First-principles data

| Formula | Space group | System | Theory | Remark | Result |
|---|---|---|---|---|---|
| silicon (Si) | Fd3̄m | cleavage fracture on a (111) plane decorated with C_Si substitutional defects, C coverage 1.95 atoms nm⁻² or 1 per 4 primitive 1×1 cells, no net cell charge, cleavage through a 2.36 Å interlayer gap | HSE06 on r2SCAN geometries | not checked against measurements; may depend on the slab's thickness; less certain, as the guest may lift the face's reconstruction | segregation energy per C atom from the bulk to the relaxed fracture surface (negative for an embrittler) -0.50 eV; relative change in relaxed W_sep vs. the pure crystal -5.1 %; ideal work of separation to form two relaxed surfaces 2.90 J/m^2 |
| N_O in a-InGaZnO₄ (cooling rate 270 K/ps) | - | fourfold O site in the pristine host, with Ga at 1.89 Å and Zn at 2.04, 2.04 and 2.10 Å | HSE06 | a learned potential made the glass; not checked against measurements, and a related check on crystals missed; one site in one model; may include the glass's own relaxation | trap level E_t − E_v (+1/-1) 1.75 eV |
| Cl detachment step Al(N(CH₃)₂)2Cl(ad) → Al(N(CH₃)₂)2(ad) + Cl(ad) on the Al-terminated theta-CuAl₂(001) slab | - | - | RPBE//rev-vdW-DF2 | this method puts whole depositions too far uphill | reaction energy with each species adsorbed separately 0.29 eV |
| Cr⁺ + Br + 2e⁻ channel of gas-phase CrBr electron ionization | - | - | CCSD(T)//ωB97X-D3(BJ) | not checked against measurements; includes a large, rough spin-orbit shift | thermochemical threshold at 0 K 10.09 eV |
| the reaction CH3CHC(O)CHCHCHCH* → CH2CHC(O)CHCHCHCH* + H* on Ni(111) | - | - | r2SCAN+rVV10//rev-vdW-DF2 | the same calculation in rev-vdW-DF2 missed its lab check; close to its periodic image, so may depend on the cell's size | activation energy (E_a) relative to the adsorbed reactant state 0.55 eV |
| iPrOH adsorbed on bare NiSi(010), in the setting Pnma, whose b is the shortest axis | - | molecular adsorption, coverage 0.89 nm⁻² | r2SCAN+rVV10 | the thin slab distorts; the surface is metastable, as it has a lower form | shortest O(adsorbate)-Si(surface) bond length 1.84 Å; largest change in C–O bond distance upon adsorption 0.067 Å; largest change in O–H bond distance upon adsorption 0.041 Å; largest change in C–C bond distance upon adsorption -0.013 Å |
| an O vacancy with added Cl near the interface of amorphous Al2O3 on amorphous InGaZnO4 | - | 5.1 Å into the amorphous Al2O3 from interface 1 | r2SCAN | one site in one model; shallow levels aren't counted | equilibrium charge state over the entire bandgap of amorphous InGaZnO₄ 1 e |
| surface reaction CH₃C(N)NC(CH₂)O* + O* ⟶ CH₃C(N)NC(CH)O* + OH* on the Cu(111) slab | - | - | RPBE//rev-vdW-DF2 | - | barrier height from the separately adsorbed reactants 1.13 eV |
| gaseous Ta(NEt)(OtBu)3 | - | - | PBE0-D3(BJ) | - | permanent electric dipole moment 1.08 D; highest occupied molecular orbital (HOMO) energy -6.73 eV; computed ΔE_HOMO-LUMO 6.44 eV; zero-point vibrational energy 1176.0 kJ mol⁻¹; standard entropy S° at 298 K 733 J/(mol K); harmonic frequency of the strongest IR band 1021 1/cm |
| N-site Sb substitutional in a freestanding hexagonal BN sheet | - | - | HSE06 | such values missed their lab check | trap level E_t − E_v (+1/0) -0.01 eV; (+1/0) transition level referenced to vacuum -6.57 eV; trap level E_t − E_v (0/-1) 5.50 eV; (0/-1) transition level referenced to vacuum -1.06 eV |
| amorphous oxide of In and Ga in the atomic ratio 1:1 | - | O atom (bonded to 2 In and 1 Ga; 2.85 Å from the defect) at an O vacancy holding one H (charge -1; as H on metal; the missing O was bonded to 1 In and 2 Ga; nearest metals Ga at 1.9 Å, Ga at 2.0 Å, In at 2.2 Å, In at 3.1 Å and Ga at 3.2 Å) | LAK on r2SCAN geometries | such values missed their lab check; a learned potential made the glass; it may ionize in a larger cell; metals trap two of the electrons, and in HSE06 such forms are almost never as stable as charge +1 | C_Q(¹⁷O) 4.51 MHz |
| zirconium monosilicide (ZrSi) | Cmcm | off-stoichiometric, +0.2 at.% Zr | PBEsol + transition-state theory with r2SCAN vibrations | the same calculation in r2SCAN missed its lab check on diffusion in compounds; a lower path may exist | E_a(Si, ∥ c, 300 °C) for net transport, non-tracer 1.21 eV; log10 of the mass-transport (non-tracer) diffusion coefficient of Si along the c axis in cm²/s at 100 °C -19.8; log10 of the mass-transport (non-tracer) diffusion coefficient of Si along the c axis in cm²/s at 300 °C -14.1; log10 of the mass-transport (non-tracer) diffusion coefficient of Si along the c axis in cm²/s at 400 °C -12.5 |
| alpha-quartz silica | - | Al(Si) defect, charge +1, spin 1, about C2 symmetry, nucleus: O with 2 Si at 1.59 to 1.64 Å, 2.55 Å from the atom with the most spin, mean of 2 alike | DD-PBE0 on HSE06 geometries | HSE06, which gave the structure, may spread the hole too far | isotropic hyperfine interaction with the oxygen-17 nucleus -1.76 MHz; ¹⁷O anisotropic HFCC A_aniso (A∥ = A_iso + 2A_aniso) -4.22 MHz; nuclear quadrupole coupling constant of ¹⁷O -5.26 MHz; Voronoi atomic spin population ρ 0.042 electrons |
| Ru(0001), with a quarter layer of O in hcp hollows (2×2) | - | surface Ru atom (bonded to O and 9 Ru, and to O of the adsorbate; 1.1 Å below the adsorbate-free surface's top heavy atom; one of 2 alike) beside intact adsorbed O3, coverage 0.99 per nm² | PBEsol ΔSCF on r2SCAN+rVV10 geometries | at best metastable, as a reacted form is lower | binding energy E_b of the ruthenium 3d5/2 level with respect to the Fermi energy after calibration to one experimental line 280.27 eV; Ru 3d5/2 relative binding energy (substrate line set to zero) 0.28 eV |
| a-In–Ga–Zn–O with cation ratio In:Ga:Zn = 1:4:1 | - | O atom (bonded to 3 Ga at 1.81 to 1.98 Å), defect-free quenched configuration #1 | r2SCAN | such values missed their lab check; a learned potential made the glass; the sign means little, as η is near 1 | C_Q(¹⁷O) 4.16 MHz; EFG tensor asymmetry 0.93 |
| displacement of 2 H₂O from aqueous [La(H₂O)₉]³⁺ by one C₂O₄²⁻ ion to form [La(C₂O₄)(H₂O)₇]⁺ | - | ligand, in any protonation state: oxalate | ωB97M-V/C-PCM//B3LYP-D4 with no outer waters | the same calculation in ωB97M-V/SMD missed its lab check | log K for binding at 25 °C 21.1 |
| Cu(111)/WSi₂(110) heterointerface (fcc Cu, C11b WSi₂) | - | bottom-up, matched 3:1 in-plane cells, ≤ 1.9% lattice strain, aligned close-packed directions | PBEsol + spin-orbit coupling + Landauer transport | the same calculation in r2SCAN missed its lab check on sharp joins of pure metals; an idealized interface; sensitive to the cell, as the crystal has few channels | area-specific resistance 11.1 fΩ m²; mean electron reflectivity seen from the lower Cu 94.1 %; average electron reflection probability on incidence from the upper WSi₂ 52.2 %; areal Landauer conductance 0.06612 ×10¹⁵ S/m² |
| the 180° domain wall on (10-10) in wurtzite Al0.833Ca0.083Si0.083N | - | the zigzag inversion boundary IDB*, one random arrangement of 216 sites | r2SCAN on r2SCAN+rVV10 geometries | not checked against measurements | domain-wall energy 232 mJ/m²; mean barrier for uniform one-step translation of the domain wall without kinks or nuclei 545 mJ/m² |
| gallium phosphide (GaP) | P6₃mc | shear displacement of 1/3[1̄21̄0] across the (101̄0) slip plane, d = 2.22 Å between the atomic planes on either side of the cut | r2SCAN | not checked against measurements | γ_usf with in-plane atomic positions held fixed and relaxation along the plane normal 1536 mJ/m²; fraction of the full slip at which the generalized stacking fault energy peaks, relaxed only along the normal 0.5; ideal shear strength (atoms relaxed only normal to the slip plane) 13.52 GPa |
| amorphous oxide of In and Ga in the atomic ratio 1:5 | - | Ga atom (bonded to 4 O; to 5 O without the defect; 2.22 Å from the defect) at an O vacancy holding two H (charge +2; as one H on metal and a hydroxyl; the missing O was bonded to 3 Ga; nearest metals Ga at 2.0 Å, Ga at 2.2 Å, Ga at 2.6 Å, Ga at 3.2 Å and Ga at 3.4 Å) | LAK on r2SCAN geometries | such values missed their lab check; a learned potential made the glass | C_Q(⁷¹Ga) -23.0 MHz |
| O adatom on freestanding monolayer 1T-HfS₂ | - | - | HSE06 | the same atoms are lower as another defect; such values missed their lab check | trap level E_t − E_v (0/-2) 2.34 eV; trap depth E_c − E_t (0/-2) -0.16 eV; (0/-2) transition level referenced to vacuum -4.72 eV; trap level E_t − E_v (+2/0) 0.15 eV; trap depth E_c − E_t (+2/0) 2.03 eV; (+2/0) transition level referenced to vacuum -6.91 eV |
| Pb₂Rh | I4/mcm | DFT-r2SCAN optimised crystal structure | HSE06 + Boltzmann transport with a constant relaxation time | the same calculation in r2SCAN missed its lab check on Hall coefficients for a constant mean free path; the mean Hall coefficient's sign depends on the scattering that is assumed | initial slope dρ_H/dB of the ordinary Hall resistivity for B ∥ a at 295 K (negative if electron-like) 2.47 ×10⁻¹⁰ m³/C; ordinary weak-field Hall coefficient at 295 K with the field along the c axis (negative for electron-like carriers) -1.58 ×10⁻¹⁰ m³/C; ordinary Hall effect (OHE) coefficient averaged over orientations at 295 K (weak field, negative for electrons) 1.12 ×10⁻¹⁰ m³/C |
| ZrO₂ (Pca2₁) doped with Ce at 6.25% of the cation sublattice | - | (111)-oriented film at 0% epitaxial strain, biaxial, one Zr₃₀Ce₂O₆₄ special quasirandom structure, uniform switching through the Pbcm phase, oxygen ions passing through the cation planes | r2SCAN | not checked against measurements | polarisation switching barrier 144.8 meV per formula unit; energy of the switched state referenced to the as-built state, dopants staying on the same sites -0.1 meV per formula unit; spontaneous polarization P_s (half the switched charge along c) 69.7 μC cm⁻² |
| Al₂O₃ film on the As-terminated In₀.₅Ga₀.₅As(001) substrate | - | O atom (bonded to 3 Al at 1.77 to 1.90 Å; 1.6 Å into the amorphous Al2O3 from the interface) in a stack | HSE06 | one small model of the interface; the alloy is an ordered stand-in | ground-state IAO charge of O -0.89 e |
| hafnium nitride (HfN) | Fm3̄m | Li(Hf) defect | PBEsol on r2SCAN geometries | not checked against measurements | Li impurity formation energy, referenced to bulk Li and bulk Hf 0.71 eV |
| aqueous conversion of [Cu(C6H5O)(H2O)5]⁺ (octahedral, doublet, ligand bound by 1 phenolic O) to [Cu(C6H5O)(H2O)4]⁺ (square pyramidal, doublet, ligand bound by 1 phenolic O) | - | balanced by liquid water; ligand, in any protonation state: phenolate | PBE0-D3(BJ)/SMD//B3LYP-D4 with no outer waters | not checked against measurements | standard Gibbs free energy change at 25 °C -3.0 kJ mol⁻¹ |
| breaking of the Ge-Si bond in a cluster model of SiGe, GeH₂(OH)-SiH₃, on reaction with HF₂⁻ in the aqueous phase | - | 3 additional explicit water molecules, 1 M etchant, associative pathway, not the lowest path found | r2SCAN-D4/SMD//B3LYP-D4 | this method missed its lab check; ωB97M-V's barriers for Ge and SiGe are far above those from measured etch rates | Δ‡G at 25 °C (greatest increase from the reactants or any preceding local minimum) 143.6 kJ mol⁻¹ |
| MoOBr₂(a) → MoBr₂(a) + O(a) on the Si-terminated (110) face of Mo₃Si | - | - | rev-vdW-DF2 | this method puts whole depositions too far uphill | reaction energy with each species adsorbed separately 0.14 eV |
| gas-phase protolysis CoCp2 + N2H4 → Co(NH2NH)Cp + CpH | - | - | ωB97M-V//ωB97X-D3(BJ) | this method missed its lab check on activation energies | activation enthalpy ΔH‡ at 298 K for the doublet pathway from isolated reactants 121.4 kJ mol⁻¹ |
| a-In–Ga–Zn–O with cation ratio In:Ga:Zn = 5:1:6 | - | H atom (of a hydroxyl; nearest O at 0.966 and 2.38 Å; its O has In at 2.16 Å (which has 6 O), Zn at 2.16 Å (5 O), Zn at 2.18 Å (5 O)) at interstitial H (charge +1; as a hydroxyl; nearest metals Zn at 2.6 Å, Zn at 2.6 Å, In at 2.6 Å, Zn at 2.8 Å and Zn at 2.8 Å) | LAK on r2SCAN geometries | such values missed their lab check, which had only other elements; a learned potential made the glass; includes a lasting rearrangement of the glass | ²H C_Q 0.303 MHz; EFG tensor asymmetry 0.04 |
| magnesium oxide (MgO) | Fm3̄m | (211) surface, topmost surface Mg atom, 15.4 Å slab after relaxation in the (1×1) cell, cleaved across a 0.86 Å interplanar gap, each face terminated by Mg and O | r2SCAN | - | outward relaxation relative to the bulk-terminated position 0.35 Å; magnitude of the lateral shift from the unrelaxed bulk position 1.87 Å; partial charge from Bader analysis 1.59 e; nearest Mg–O separation 1.876 Å |
| gas-phase dissociative ionization e⁻ + SbH2(NEtMe) → SbH(NEtMe)⁺ + H + 2 e⁻ | - | - | ωB97M-V//ωB97X-D3(BJ) | not checked against measurements | thermochemical threshold at 0 K 9.31 eV |